crystal	system	theory	remark	result
SiGe:S (F-43m, [S] = 1.5×10²¹ cm⁻³, 6.25% of the Ge sublattice)	neutral dopants arranged periodically in an ordered alloy, fixed undoped r2SCAN cell, without spin-orbit interaction	r2SCAN	not checked against measurements; its carriers are neither clearly free nor bound; the conduction band edge is ill-defined	dopant-induced shift of the lowest CBM sublevel -0.323 eV; spectral weight of the lowest level formed by splitting of the conduction band edge E_c 63 %; shift of the second-lowest split CBM level upon doping 0.256 eV; spectral weight of the second-lowest level of the split conduction band edge 30 %
Nb-doped HfS2 (P3̅m1), 11.1% Nb_Hf, 1.7×10²¹ cm⁻³	non-SOC calculation, bulk layered phase, ordered array of charge-neutral dopants, undoped lattice constants from r2SCAN+rVV10	LAK on r²SCAN+rVV10 geometries	not checked against measurements; its carriers are neither clearly free nor bound; the conduction band edge is ill-defined	majority-spin energy shift due to doping of the lowest-lying state of the split conduction band bottom -0.708 eV; fraction of the majority-spin conduction-band-edge spectral weight in the lowest of its split levels 44 %; majority-spin energy shift due to doping of the second-lowest-lying level of the split conduction band bottom -0.093 eV; majority-spin spectral weight of the second-lowest split conduction-band-edge level 12 %; majority-spin ΔE_CB of the third-lowest split conduction band edge level on doping 0.317 eV; third-lowest split CB-edge level spectral weight, majority spin 41 %
cubic diamond (Fd-3m) with 1.56% substitution of C by Sn (dopant density 2.8×10²¹ cm⁻³)	neutral dopants on a regular lattice, r2SCAN cell of the dopant-free crystal, SOC off	TASK on r²SCAN geometries	not checked against measurements	dopant-induced shift of the lowest CBM sublevel -0.084 eV; spectral weight of the lowest level formed by splitting of the conduction band edge E_c 48 %; shift of the second-lowest split CBM level upon doping 0.051 eV; spectral weight of the second-lowest level of the split conduction band edge 43 %
3.0×10²¹ cm⁻³ Mn-doped SiC (polytype 4H, P63mc, Si-site dopant fraction 6.25%)	ordered array of neutral impurities on quasi-cubic (k) sites, 4 nearest-neighbor C, pure host's r2SCAN lattice, local symmetry 3m, spin-orbit coupling neglected	HSE06 on r²SCAN geometries	not checked against measurements; another form is close in energy, and other methods may prefer it; the conduction band edge is ill-defined	majority-spin energy shift due to doping of the lowest-lying state of the split conduction band bottom 0.052 eV; fraction of the majority-spin conduction-band-edge spectral weight in the lowest of its split levels 47 %; majority-spin energy shift due to doping of the second-lowest-lying level of the split conduction band bottom 0.416 eV; majority-spin spectral weight of the second-lowest split conduction-band-edge level 16 %; majority-spin ΔE_CB of the third-lowest split conduction band edge level on doping 0.537 eV; third-lowest split CB-edge level spectral weight, majority spin 11 %
Be-substituted GaAlAs2 (P-4m2, 6.25% of Ga atoms replaced, dopant density 6.8×10²⁰ cm⁻³)	neutral dopants arranged periodically in an ordered alloy, fixed undoped r2SCAN cell, without spin-orbit interaction	HSE06 on r²SCAN geometries	not checked against measurements	dopant-induced shift of the lowest CBM sublevel 0.047 eV; spectral weight of the lowest level formed by splitting of the conduction band edge E_c 73 %; shift of the second-lowest split CBM level upon doping 0.192 eV; spectral weight of the second-lowest level of the split conduction band edge 23 %
InSb (F-43m) with S replacing 1.56% of the Sb atoms (2.3×10²⁰ cm⁻³)	regular array of uncharged dopant atoms, r2SCAN+rVV10-optimized cell of the undoped host, spin-orbit effects omitted	r2SCAN	not checked against measurements	dopant-induced shift of the lowest CBM sublevel -0.133 eV; spectral weight of the lowest level formed by splitting of the conduction band edge E_c 87 %; shift of the second-lowest split CBM level upon doping 0.473 eV; spectral weight of the second-lowest level of the split conduction band edge 10 %
CdTe (F-43m) with In replacing 3.12% of the Cd atoms (4.5×10²⁰ cm⁻³)	regular array of uncharged dopant atoms, r2SCAN+rVV10-optimized cell of the undoped host, spin-orbit effects omitted	TASK on r²SCAN geometries	not checked against measurements; its carriers are neither clearly free nor bound; the conduction band edge is ill-defined	majority-spin energy shift due to doping of the lowest-lying state of the split conduction band bottom -0.459 eV; fraction of the majority-spin conduction-band-edge spectral weight in the lowest of its split levels 44 %; majority-spin energy shift due to doping of the second-lowest-lying level of the split conduction band bottom 0.221 eV; majority-spin spectral weight of the second-lowest split conduction-band-edge level 53 %
Se-doped AlN (P63mc, 2.78% of N sites substituted, 1.3×10²¹ cm⁻³)	periodic array of neutral dopants, undoped r2SCAN lattice, site symmetry m, no SOC	r2SCAN	not checked against measurements; the conduction band edge is ill-defined	majority-spin energy shift due to doping of the lowest-lying state of the split conduction band bottom -1.207 eV; fraction of the majority-spin conduction-band-edge spectral weight in the lowest of its split levels 17 %; majority-spin energy shift due to doping of the second-lowest-lying level of the split conduction band bottom 0.079 eV; majority-spin spectral weight of the second-lowest split conduction-band-edge level 72 %
1.3×10²¹ cm⁻³ Be-doped SiC (polytype 4H, P63mc, Si-site dopant fraction 2.78%)	r2SCAN cell dimensions of the dopant-free crystal, periodic neutral dopants, h site 4-fold coordinated by C, local point group 3m, spin-orbit effects excluded	r2SCAN	not checked against measurements; another form is close in energy, and other methods may prefer it	ΔE on doping of the lowest split CBM level (minority spin) 0.100 eV; weight of the conduction band minimum (CBM) state in its lowest split level, minority spin 82 %; change in energy with doping of the next-to-lowest level split from the bottom of the conduction band, for minority spin 0.329 eV; host CBM character of the second-lowest CBM-derived minority-spin level 17 %
germanium (space group Fd-3m) substitutionally doped with vanadium to 3.4×10²⁰ atoms/cm³ (0.781 atomic percent)	neutral dopants on a regular lattice, r2SCAN cell of the dopant-free crystal, SOC off, L valley used for the CBM	LAK on r²SCAN geometries	not checked against measurements	ΔE on doping of the lowest split CBM level (minority spin) 0.029 eV; weight of the conduction band minimum (CBM) state in its lowest split level, minority spin 83 %; change in energy with doping of the next-to-lowest level split from the bottom of the conduction band, for minority spin 0.137 eV; host CBM character of the second-lowest CBM-derived minority-spin level 11 %
3C-SiC (F-43m) with Mg on 6.25% of the C sites (3.0×10²¹ cm⁻³)	periodic array of neutral dopants, at the undoped r2SCAN lattice, site symmetry 3m, no spin-orbit coupling	LAK on r²SCAN geometries	not checked against measurements; another form is close in energy, and other methods may prefer it; the conduction band edge is ill-defined	dopant-induced shift of the lowest CBM sublevel -0.556 eV; spectral weight of the lowest level formed by splitting of the conduction band edge E_c 26 %; shift of the second-lowest split CBM level upon doping -0.084 eV; spectral weight of the second-lowest level of the split conduction band edge 37 %; dopant-induced energy shift of the third-lowest level arising from conduction-band-edge splitting 0.075 eV; spectral weight of the third-lowest CBM-derived level 30 %
2H-WSe2 (P63/mmc) with Cl on 6.25% of the Se sites (2.0×10²¹ cm⁻³)	bulk layered crystal, periodic array of neutral dopants, at the undoped r2SCAN+rVV10 lattice, no spin-orbit coupling	r²SCAN on r²SCAN+rVV10 geometries	not checked against measurements	dopant-induced shift of the lowest CBM sublevel -0.342 eV; spectral weight of the lowest level formed by splitting of the conduction band edge E_c 23 %; shift of the second-lowest split CBM level upon doping -0.124 eV; spectral weight of the second-lowest level of the split conduction band edge 48 %; dopant-induced energy shift of the third-lowest level arising from conduction-band-edge splitting -0.058 eV; spectral weight of the third-lowest CBM-derived level 13 %
MgZnO2 (Pmc21) with Ta on 6.25% of the Mg sites (1.3×10²¹ cm⁻³)	ordered alloy, periodic array of neutral dopants, at the undoped r2SCAN lattice, site symmetry 1, no spin-orbit coupling	LAK on r²SCAN geometries	not checked against measurements; another form is close in energy, and other methods may prefer it	dopant-induced shift of the lowest CBM sublevel -0.931 eV; spectral weight of the lowest level formed by splitting of the conduction band edge E_c 42 %; shift of the second-lowest split CBM level upon doping 0.489 eV; spectral weight of the second-lowest level of the split conduction band edge 52 %
cubic BN (F-43m) with C on 6.25% of the N sites (5.3×10²¹ cm⁻³)	periodic array of neutral dopants, at the undoped r2SCAN lattice, no spin-orbit coupling	LAK on r²SCAN geometries	not checked against measurements	dopant-induced shift of the lowest CBM sublevel 0.142 eV; spectral weight of the lowest level formed by splitting of the conduction band edge E_c 67 %; shift of the second-lowest split CBM level upon doping 0.373 eV; spectral weight of the second-lowest level of the split conduction band edge 33 %
R3m InGaZnO4 with Pb substituted for 6.25% of the In atoms (7.7×10²⁰ cm⁻³)	layered Ga/Zn ordering, periodically repeated neutral impurities, r2SCAN lattice of the pure host crystal, spin-orbit coupling not included	r2SCAN	not checked against measurements; its carriers are neither clearly free nor bound; the conduction band edge is ill-defined	majority-spin energy shift due to doping of the lowest-lying state of the split conduction band bottom -0.592 eV; fraction of the majority-spin conduction-band-edge spectral weight in the lowest of its split levels 54 %; majority-spin energy shift due to doping of the second-lowest-lying level of the split conduction band bottom 0.529 eV; majority-spin spectral weight of the second-lowest split conduction-band-edge level 45 %
ZnTe:N (F-43m, [N] = 1.1×10²¹ cm⁻³, 6.25% of the Te sublattice)	regular array of uncharged dopant atoms, r2SCAN+rVV10-optimized cell of the undoped host, spin-orbit effects omitted	HSE06 on r²SCAN geometries	not checked against measurements	dopant-induced shift of the lowest CBM sublevel -0.557 eV; spectral weight of the lowest level formed by splitting of the conduction band edge E_c 77 %; shift of the second-lowest split CBM level upon doping 0.951 eV; spectral weight of the second-lowest level of the split conduction band edge 11 %; dopant-induced energy shift of the third-lowest level arising from conduction-band-edge splitting 1.391 eV; spectral weight of the third-lowest CBM-derived level 9 %
ZnTe (F-43m) with N replacing 3.12% of the Te atoms (5.6×10²⁰ cm⁻³)	regular array of uncharged dopant atoms, r2SCAN+rVV10-optimized cell of the undoped host, spin-orbit effects omitted	LAK on r²SCAN geometries	not checked against measurements	dopant-induced shift of the lowest CBM sublevel -0.516 eV; spectral weight of the lowest level formed by splitting of the conduction band edge E_c 51 %; shift of the second-lowest split CBM level upon doping 0.190 eV; spectral weight of the second-lowest level of the split conduction band edge 39 %
InSb (F-43m) with Ge replacing 6.25% of the In atoms (9.0×10²⁰ cm⁻³)	regular array of uncharged dopant atoms, r2SCAN+rVV10-optimized cell of the undoped host, spin-orbit effects omitted	LAK on r²SCAN geometries	not checked against measurements; its carriers are neither clearly free nor bound; the conduction band edge is ill-defined	majority-spin energy shift due to doping of the lowest-lying state of the split conduction band bottom -0.359 eV; fraction of the majority-spin conduction-band-edge spectral weight in the lowest of its split levels 83 %; majority-spin energy shift due to doping of the second-lowest-lying level of the split conduction band bottom 0.883 eV; majority-spin spectral weight of the second-lowest split conduction-band-edge level 14 %
3.0×10²¹ cm⁻³ Tl-doped SiC (polytype 4H, P63mc, Si-site dopant fraction 6.25%)	r2SCAN cell dimensions of the dopant-free crystal, periodic neutral dopants, h site 4-fold coordinated by C, local point group 3m, spin-orbit effects excluded	r2SCAN	not checked against measurements; another form is close in energy, and other methods may prefer it; its carriers are neither clearly free nor bound; the conduction band edge is ill-defined	ΔE on doping of the lowest split CBM level (minority spin) -0.087 eV; weight of the conduction band minimum (CBM) state in its lowest split level, minority spin 21 %; change in energy with doping of the next-to-lowest level split from the bottom of the conduction band, for minority spin 0.145 eV; host CBM character of the second-lowest CBM-derived minority-spin level 24 %; shift upon doping of the third-lowest split CB-edge level, spin-minority 0.594 eV; w_3 of the split conduction band minimum (minority spin) 32 %
cubic ZnS:In (F-43m) with In_Zn on 1.56% of Zn sites, 4.0×10²⁰ cm⁻³	neutral dopants on a regular lattice, r2SCAN cell of the dopant-free crystal, SOC off	TASK on r²SCAN geometries	not checked against measurements	ΔE on doping of the lowest split CBM level (minority spin) -0.234 eV; weight of the conduction band minimum (CBM) state in its lowest split level, minority spin 51 %; change in energy with doping of the next-to-lowest level split from the bottom of the conduction band, for minority spin 0.161 eV; host CBM character of the second-lowest CBM-derived minority-spin level 48 %
4H polytype of SiC (P6₃mc) in which nitrogen occupies 0.781% of the silicon sites (3.8×10²⁰ dopants per cm³)	charge-neutral periodic doping, quasicubic site bonded to 4 carbon atoms, cell fixed to the undoped r2SCAN lattice, dopant site symmetry m, no spin-orbit interaction	TASK on r²SCAN geometries	not checked against measurements; another form is close in energy, and other methods may prefer it	majority-spin energy shift due to doping of the lowest-lying state of the split conduction band bottom -0.068 eV; fraction of the majority-spin conduction-band-edge spectral weight in the lowest of its split levels 26 %; majority-spin energy shift due to doping of the second-lowest-lying level of the split conduction band bottom 0.020 eV; majority-spin spectral weight of the second-lowest split conduction-band-edge level 65 %
AlSb (F-43m) with S replacing 1.56% of the Sb atoms (2.7×10²⁰ cm⁻³)	regular array of uncharged dopant atoms, r2SCAN+rVV10-optimized cell of the undoped host, spin-orbit effects omitted	r2SCAN	not checked against measurements; its carriers are neither clearly free nor bound; the conduction band edge is ill-defined	dopant-induced shift of the lowest CBM sublevel -0.143 eV; spectral weight of the lowest level formed by splitting of the conduction band edge E_c 29 %; shift of the second-lowest split CBM level upon doping 0.036 eV; spectral weight of the second-lowest level of the split conduction band edge 68 %
MgZnO2 in space group Pmc2₁ doped to 2.6×10²¹ cm⁻³ with Sn on the Zn sublattice (12.5% of sites)	neutral dopants arranged periodically in an ordered alloy, fixed undoped r2SCAN cell, without spin-orbit interaction	HSE06 on r²SCAN geometries	not checked against measurements; the host is distorted throughout the cell; the conduction band edge is ill-defined	dopant-induced shift of the lowest CBM sublevel -2.397 eV; spectral weight of the lowest level formed by splitting of the conduction band edge E_c 41 %; shift of the second-lowest split CBM level upon doping 1.052 eV; spectral weight of the second-lowest level of the split conduction band edge 53 %
Si-doped 2H-MoTe2 (P63/mmc) with 2.08% of Te sites substituted (5.4×10²⁰ cm⁻³)	non-SOC calculation, bulk layered phase, ordered array of charge-neutral dopants, undoped lattice constants from r2SCAN+rVV10	r²SCAN on r²SCAN+rVV10 geometries	not checked against measurements	dopant-induced shift of the lowest CBM sublevel -0.009 eV; spectral weight of the lowest level formed by splitting of the conduction band edge E_c 80 %; shift of the second-lowest split CBM level upon doping 0.055 eV; spectral weight of the second-lowest level of the split conduction band edge 10 %
InSb (F-43m) with S on 6.25% of the Sb sites (9.0×10²⁰ cm⁻³)	periodic array of neutral dopants, at the undoped r2SCAN+rVV10 lattice, no spin-orbit coupling	r2SCAN	not checked against measurements; the doped cell's gap is inverted	dopant-induced shift of the lowest CBM sublevel -0.353 eV; spectral weight of the lowest level formed by splitting of the conduction band edge E_c 89 %; shift of the second-lowest split CBM level upon doping 1.323 eV; spectral weight of the second-lowest level of the split conduction band edge 7 %
GaAlAs2 (P-4m2) with Si on 12.5% of the Ga sites (1.4×10²¹ cm⁻³)	ordered alloy, periodic array of neutral dopants, at the undoped r2SCAN lattice, no spin-orbit coupling	TASK on r²SCAN geometries	not checked against measurements	dopant-induced shift of the lowest CBM sublevel -0.305 eV; spectral weight of the lowest level formed by splitting of the conduction band edge E_c 47 %; shift of the second-lowest split CBM level upon doping -0.122 eV; spectral weight of the second-lowest level of the split conduction band edge 48 %